| Crystal | Symmetry | Case | Theory | Result |
|---|---|---|---|---|
| FePt₂Ga | I4/mmm, no. 139 | uniaxial strain ∥ [001]: +2%, transverse dimensions constant | PBEsol+DMFT | largest persistent d-electron local moment in the paramagnet 2.708 μB; largest instantaneous d-shell magnetic moment 2.862 μB |
| Sr2LaRuO6 | P4/mmm | on the lattice of Sr2ScRuO6 | PBEsol+DMFT | largest persistent d-electron local moment in the paramagnet 1.271 μB; largest instantaneous d-shell magnetic moment 1.778 μB; QP mass enhancement 3.306 |
| CoTiCl₆ | R-3, no. 148 | - | PBEsol+DMFT | largest persistent d-electron local moment in the paramagnet 2.962 μB; largest instantaneous d-shell magnetic moment 2.974 μB |
| MnRu₂Li | R-3m, no. 166 | 6 GPa | PBEsol+DMFT | largest persistent d-electron local moment in the paramagnet 1.243 μB; largest instantaneous d-shell magnetic moment 2.336 μB; QP mass enhancement 1.988 |
| CuO₂F | C222₁, no. 20 | (001) plane strained biaxially by -3%, remaining dimensions unchanged | PBEsol+DMFT | largest persistent d-electron local moment in the paramagnet 0.108 μB; largest instantaneous d-shell magnetic moment 0.920 μB; QP mass enhancement 1.450 |
| Ni₄In₅ | I4/mmm, no. 139 | - | PBEsol+DMFT | largest persistent d-electron local moment in the paramagnet 0.122 μB; largest instantaneous d-shell magnetic moment 0.983 μB; QP mass enhancement 1.536 |
| Ti₂GeN | R-3m, no. 166 | - | PBEsol+DMFT | largest persistent d-electron local moment in the paramagnet 0.135 μB; largest instantaneous d-shell magnetic moment 1.559 μB; QP mass enhancement 1.199 |
| FePtF₆ | R-3, no. 148 | - | PBEsol+DMFT | largest persistent d-electron local moment in the paramagnet 3.832 μB; largest instantaneous d-shell magnetic moment 3.859 μB |